Simulation summary

orthorhombic MgCdP4 [F222, no. 22]
functional: r2SCAN
bulk modulus: 51 GPa